Computed values

According to r2SCAN+U, Cs2MnSiO4 (Cmc21) has an electron effective mass of 0.44 m_e. At the r2SCAN level, Zn3Li10Ge4O16 (P1, triclinic) shows an electron effective mass of 0.47 m_e. According to r2SCAN, CaSbO2Cl (Cmcm, orthorhombic) has an electron effective mass of 0.82 m_e. At the r2SCAN level, Na3PO2S2 (sodium dithiophosphate) (Pbca, orthorhombic) shows an electron effective mass of 0.49 m_e. At the r2SCAN+rVV10 level, TbRb3Sb2Te6 (C2/m, monoclinic) shows an electron effective mass of 0.48 m_e. At the r2SCAN+rVV10 level, C11H12O4 (P-1, triclinic) shows an electron effective mass of 12.00 m_e. According to r2SCAN+U, Fe2LaSr3O8 (Amm2, orthorhombic) has an electron effective mass of 0.33 m_e. At the r2SCAN level, AlPbIO6 (P312, trigonal) shows an electron effective mass of 0.63 m_e. According to r2SCAN, Sr5As3O12Cl apatite has an electron effective mass of 0.46 m_e. At the r2SCAN level, RhAg2NaF6 (R-3, rhombohedral) shows an electron effective mass of 0.57 m_e. According to r2SCAN, SrNbH5 (Pnnm) has an electron effective mass of 0.27 m_e. According to r2SCAN+rVV10, InTlK2Br4 (P2/m, monoclinic) has an electron effective mass of 0.45 m_e. At the r2SCAN level, monoclinic LaTaO4 (P21/c) shows an electron effective mass of 1.20 m_e. According to r2SCAN, CsPF6 (cesium hexafluorophosphate) (R-3m, rhombohedral) has an electron effective mass of 0.58 m_e. At the r2SCAN+rVV10 level, Ca2Ti2O5Br2 (I4/mmm) shows an electron effective mass of 0.92 m_e. At the r2SCAN+rVV10 level, Ba3As2S8 (P2_1/c, monoclinic) shows an electron effective mass of 0.72 m_e.